Computed values

* CuAl (C2/m, no. 12), H_i defect, angle between the a and c axes of 125°: RPBE (remark: not checked against measurements) formation energy relative to the most stable H site in the extreme Cu-rich limit, where a native defect has zero formation energy 0.00 eV, formation energy relative to the most stable H site in the extreme Al-rich limit, where a native defect has zero formation energy 0.21 eV, ΔE_f relative to the most stable H site (midpoint chemical potentials) 0.01 eV
* Al3Zr (zirconium trialuminide) (I4/mmm, no. 139), H_i defect, Strukturbericht D0_23: DFT (PBEsol) (remark: not checked against measurements) formation energy relative to the most stable H site in the extreme Al-rich limit, where a native defect has zero formation energy 0.00 eV, formation energy relative to the most stable H site in the extreme Zr-rich limit, where a native defect has zero formation energy 0.00 eV, ΔE_f relative to the most stable H site (midpoint chemical potentials) 0.00 eV
* RhAl (Pm-3m), interstitial H: RPBE (remark: not checked against measurements) formation energy relative to the most stable H site in the extreme Rh-rich limit, where a native defect has zero formation energy 0.73 eV, formation energy relative to the most stable H site in the extreme Al-rich limit, where a native defect has zero formation energy 0.67 eV, ΔE_f relative to the most stable H site (midpoint chemical potentials) 0.00 eV
* TaSi2 (tantalum disilicide) (P6_222, no. 180), H_i defect: DFT (PBEsol) (remark: not checked against measurements) formation energy relative to the most stable H site in the extreme Ta-rich limit, where a native defect has zero formation energy 0.00 eV, formation energy relative to the most stable H site in the extreme Si-rich limit, where a native defect has zero formation energy 0.52 eV, ΔE_f relative to the most stable H site (midpoint chemical potentials) 0.00 eV
* Ta (tantalum metal) (Im-3m, no. 229), off-center H_Ta: RPBE (remark: not checked against measurements) formation energy relative to the most stable H site 2.60 eV
* CuAl2 (I4/mcm), off-center H on Cu's site: r2SCAN meta-GGA (remark: not checked against measurements) formation energy relative to the most stable H site in the extreme Cu-rich limit, where a native defect has zero formation energy 1.41 eV, formation energy relative to the most stable H site in the extreme Al-rich limit, where a native defect has zero formation energy 0.52 eV, ΔE_f relative to the most stable H site (midpoint chemical potentials) 0.96 eV
* Al3Nb (niobium trialuminide) (I4/mmm, no. 139), off-center H_Al, 2b sublattice of Al, Strukturbericht D0_22: DFT (PBEsol) (remark: not checked against measurements) formation energy relative to the most stable H site in the extreme Al-rich limit, where a native defect has zero formation energy 1.93 eV, formation energy relative to the most stable H site in the extreme Nb-rich limit, where a native defect has zero formation energy 0.65 eV, ΔE_f relative to the most stable H site (midpoint chemical potentials) 1.16 eV
* NbSi2 (niobium disilicide) (P6_222, no. 180), H_i defect: r2SCAN meta-GGA (remark: not checked against measurements) formation energy relative to the most stable H site in the extreme Nb-rich limit, where a native defect has zero formation energy 0.00 eV, formation energy relative to the most stable H site in the extreme Si-rich limit, where a native defect has zero formation energy 0.33 eV, ΔE_f relative to the most stable H site (midpoint chemical potentials) 0.00 eV